First-principles data

Within PET-MAD-S 1.6+D3(BJ) (machine-learned potential), Mg2Zn3S4Se [R3m] is found to have an energy of formation of -1.27 eV per atom.
Within PET-OMat-S (machine-learned potential), AuCuSn2 [Pmma] is found to have an energy of formation of -0.10 eV per atom.
Within MACE-MPA-0 (machine-learned potential), ScSn2NbO6 [Amm2] is found to have an energy of formation of -2.39 eV per atom.
Janus SnSSe [P3m1] was studied in PBEsol (remark: doubtful: it includes the strain energy of another functional's geometry), where its energy of formation equals -0.38 eV per atom.
MoReSe4 [P-6m2] was studied in PBE+D3(BJ), where its energy of formation equals -0.38 eV per atom.
Within PBEsol, CuInO3 [R3m] is found to have an energy of formation of -1.05 eV per atom.
Within PBEsol, Ga4NPSb2 [R3m] is found to have an energy of formation of 0.03 eV per atom.
Within LDA, D03 Fe3Ga [Fm-3m] (remark: doubtful: it includes the strain energy of another functional's geometry) is found to have an energy of formation of -0.08 eV per atom.
HfGeO4 [P-4m2] was studied in RPBE (remark: doubtful: it includes the strain energy of another functional's geometry), where its energy of formation equals -2.14 eV per atom.
Within r2SCAN, PtIr3Sn4 [R3] (remark: doubtful: it includes the strain energy of another functional's geometry) is found to have an energy of formation of -0.12 eV per atom.
YCoB4 [Pbam] was studied in PBE, where its energy of formation equals -0.59 eV per atom.
MgHfH3 [Cmcm] was studied in PBEsol, where its energy of formation equals -0.24 eV per atom.
Na2KTe3 [P-62m] was studied in SevenNet-l3i5 (machine-learned potential), where its energy of formation equals -0.77 eV per atom.
PbCdSSe [R3m] was studied in PBEsol, where its energy of formation equals -0.52 eV per atom.
La2RuAlO6 [I4/m] was studied in PBE (remark: doubtful: it includes the strain energy of another functional's geometry), where its energy of formation equals -2.63 eV per atom.
NbReGe2Si2 [Cm] was studied in PBE (remark: doubtful: it includes the strain energy of another functional's geometry), where its energy of formation equals -0.22 eV per atom.
ordered Ga0.5Al0.5As [P4/mmm] was studied in LDA, where its energy of formation equals -0.16 eV per atom.
Ni3CoAl6 [P3m1] was studied in r2SCAN (remark: doubtful: it includes the strain energy of another functional's geometry), where its energy of formation equals -0.59 eV per atom.
TaNbC [P3m1] (P3m1 order with 30% unlike pairs) was studied in MACE-MPA-0 (machine-learned potential), where its energy of formation equals -0.58 eV per atom.
Within PBE+D3, ZnGeN2 [P-6m2] (remark: doubtful: it includes the strain energy of another functional's geometry) is found to have an energy of formation of 0.68 eV per atom.
Na3HfF8 [Cmcm] was studied in PBE, where its energy of formation equals -2.94 eV per atom.
ordered HgS0.75Se0.25 [Pm] was studied in PET-OMat-S (machine-learned potential), where its energy of formation equals -0.14 eV per atom.
Within PBE+D3(BJ), MoTaS2Se2 [P3m1] is found to have an energy of formation of -0.91 eV per atom.
Within PBE, ReSeTe [P-3m1] (remark: doubtful: it includes the strain energy of another functional's geometry) is found to have an energy of formation of 0.18 eV per atom.